Calculations on ordered Sr4CdInSn1.5Si0.5 [Fmm2] with r²SCAN yield a mass per unit volume of 4.607 g/cm³, a ⟨dNN⟩ of 3.166 Å, a unit-cell parameter a of 9.308 Å, a lattice parameter b of 9.732 Å, a c lattice constant of 24.50 Å and a mean nearest-neighbour (NN) distance of silicon for a coordination number of 2 of 2.763 Å.